Within HSE06, BaInSrZn6 (space group P3m1, no. 156) is found to have an energy of formation of -0.20 eV/atom. Within vdW-DF3-opt2, ordered CsBa0.5Sr0.5TeF (space group P4mm, no. 99) is found to have an energy of formation of -2.16 eV/atom. Within r²SCAN, Ga4Al3P7 (space group I-4m2) is found to have an energy of formation of -0.62 eV/atom. Ba2Pb3SnTe6 (space group Cm, no. 8) was studied in r²SCAN, where its energy of formation equals -0.97 eV/atom. Ni5Sc (space group P6/mmm, no. 191) was studied in MACE-MPA-0 (machine-learned potential), where its energy of formation equals -0.28 eV/atom. B2HfNi2 (space group I4/mmm, no. 139) was studied in HSE06 (remark: doubtful: it includes the strain energy of another functional's geometry), where its energy of formation equals -0.62 eV/atom. Al8AsN4P3 (space group Cm, no. 8) was studied in HSE06 (remark: doubtful: it includes the strain energy of another functional's geometry), where its energy of formation equals -0.81 eV/atom. Within r²SCAN, AlBi2O6Sc (space group P2_1/c, no. 14) is found to have an energy of formation of -2.38 eV/atom. Within PBEsol, TaNb7N12 (space group Pm) is found to have an energy of formation of -1.13 eV/atom. AlAs2Hf5Zr (space group Amm2, no. 38) was studied in PET-OMat-S (machine-learned potential), where its energy of formation equals -0.59 eV/atom. AgIrLa2 (space group R-3m, no. 166) was studied in SG4 (remark: doubtful: it includes the strain energy of another functional's geometry), where its energy of formation equals -0.36 eV/atom. Within r²SCAN, Ag4Al4CdIn3Sc4 (space group Immm, no. 71) is found to have an energy of formation of -0.31 eV/atom. Al3Co3Ti2W (space group Amm2, no. 38) was studied in PET-OMat-S (machine-learned potential), where its energy of formation equals -0.23 eV/atom. TiNbGaC (space group P-6m2) was studied in r²SCAN, where its energy of formation equals -0.79 eV/atom. Within LDA, CoIrTa10 (space group C2/m, no. 12) (remark: doubtful: it includes the strain energy of another functional's geometry) is found to have an energy of formation of -0.12 eV/atom. Ge2HfSc2 (space group P4/mbm, no. 127) was studied in r²SCAN, where its energy of formation equals -0.79 eV/atom. Within OFR2, AuPdTi (space group I4mm, no. 107) (remark: doubtful: it includes the strain energy of another functional's geometry) is found to have an energy of formation of -0.62 eV/atom. CoFeSi (space group Pnma, no. 62) was studied in HSE06, where its energy of formation equals -0.27 eV/atom. Y4BiTe3 (space group Cmmm) was studied in LDA, where its energy of formation equals -1.36 eV/atom. Al2AsGa2In2Sb5 (space group P1, no. 1) was studied in HSE06, where its energy of formation equals -0.27 eV/atom. N2SbU2 (space group P-3m1, no. 164) was studied in HSE06 (remark: doubtful: it includes the strain energy of another functional's geometry), where its energy of formation equals -1.42 eV/atom. Within LDA, ordered Mg0.5Hg0.5Te (space group Pmn2_1, no. 31) (remark: doubtful: it includes the strain energy of another functional's geometry) is found to have an energy of formation of -0.48 eV/atom. Mo2S2SeTe (space group C2/m) was studied in rVV10, where its energy of formation equals -0.66 eV/atom. CaH6RuSr (space group F-43m, no. 216) was studied in rMS-RPBEl, where its energy of formation equals -0.53 eV/atom.